First-principles data

1. baddeleyite (ZrO2), carbon interstitial, total magnetic moment 1 μB for q = +3 and 0 μB for q = +2, metastable configuration at q = +3: HISS (remark: one charge is never the lowest (negative U); such values missed their lab check) Franck–Condon shift d_FC in charge state +3, from the geometry of charge state +2 1.47 eV, S_HR in charge state +3, from the geometry of charge state +2 32, effective phonon energy at charge +3, +3/+2 configuration coordinate 42 meV, Franck–Condon shift d_FC in charge state +2, from the geometry of charge state +3 1.78 eV, S_HR in charge state +2, from the geometry of charge state +3 33, effective phonon energy at charge +2, +3/+2 configuration coordinate 51 meV
2. monoclinic HfO2 in P21/c, tungsten interstitial, total spin moment of 0 μB in the +2 charge state and 1 μB in the +1 charge state: r2SCAN (remark: such values missed their lab check) Franck–Condon shift d_FC in charge state +2, from the geometry of charge state +1 1.23 eV, S_HR in charge state +2, from the geometry of charge state +1 48, effective phonon energy at charge +2, +2/+1 configuration coordinate 21 meV, Franck–Condon shift d_FC in charge state +1, from the geometry of charge state +2 1.28 eV, S_HR in charge state +1, from the geometry of charge state +2 60, effective phonon energy at charge +1, +2/+1 configuration coordinate 18 meV
3. β-Ga2O3 in C2/m, complex of a hydrogen interstitial and a native oxygen interstitial, total spin moment of 0 μB in the +1 charge state and 1 μB in the 0 charge state: HSE06 (remark: a lower electronic state was found; one charge is never the lowest (negative U); from an extrapolated curve; such values missed their lab check) Franck–Condon shift d_FC in charge state 0, from the geometry of charge state +1 5.48 eV
4. α-Al2O3, sodium-for-aluminum substitution, total spin moment of 1 μB in the -1 charge state and 0 μB in the -2 charge state: DD-r²SCAN (remark: such values missed their lab check) Franck–Condon shift d_FC in charge state -1, from the geometry of charge state -2 1.50 eV, S_HR in charge state -1, from the geometry of charge state -2 21, effective phonon energy at charge -1, -1/-2 configuration coordinate 66 meV, Franck–Condon shift d_FC in charge state -2, from the geometry of charge state -1 1.68 eV, S_HR in charge state -2, from the geometry of charge state -1 22, effective phonon energy at charge -2, -1/-2 configuration coordinate 70 meV
5. c-Si, complex of a substitutional carbon dopant and a substitutional carbon dopant, total spin moment of 0 μB in the 0 charge state and 1 μB in the -1 charge state: DD-r²SCAN (remark: the spin is unsure; may be a broken-symmetry spin state; the pair isn't bound at some charges; such values missed their lab check) Franck–Condon shift d_FC in charge state 0, from the geometry of charge state -1 0.09 eV, S_HR in charge state 0, from the geometry of charge state -1 2.6, effective phonon energy at charge 0, 0/-1 configuration coordinate 35 meV, Franck–Condon shift d_FC in charge state -1, from the geometry of charge state 0 0.08 eV, S_HR in charge state -1, from the geometry of charge state 0 2.3, effective phonon energy at charge -1, 0/-1 configuration coordinate 34 meV
6. rutile SnO2 in P42/mnm, S on O's site, net spin 0 μB at charge +2 and 1 μB at charge +1, in a metastable form at charge +2: DD-r²SCAN (remark: one charge is never the lowest (negative U); a lower electronic state was found; such values missed their lab check) Franck–Condon shift d_FC in charge state +2, from the geometry of charge state +1 2.28 eV
7. c-In2O3, complex of a tin-for-indium substitution and a vacant oxygen site, In site with O coordination number 6 and average bond distance 2.19 Å, supercell moment 1 μB for charge +2, 0 μB for charge +1: DD-r²SCAN (remark: one charge is never the lowest (negative U); the pair isn't bound at some charges; from an extrapolated curve; such values missed their lab check) Franck–Condon shift d_FC in charge state +1, from the geometry of charge state +2 0.68 eV, S_HR in charge state +1, from the geometry of charge state +2 24
8. wurtzite AlN in P63mc, Al on N's site, net spin 3 μB at charge +1 and 2 μB at charge 0: r2SCAN (remark: such values missed their lab check) Franck–Condon shift d_FC in charge state +1, from the geometry of charge state 0 0.81 eV, S_HR in charge state +1, from the geometry of charge state 0 19, effective phonon energy at charge +1, +1/0 configuration coordinate 36 meV, Franck–Condon shift d_FC in charge state 0, from the geometry of charge state +1 0.73 eV, S_HR in charge state 0, from the geometry of charge state +1 17, effective phonon energy at charge 0, +1/0 configuration coordinate 35 meV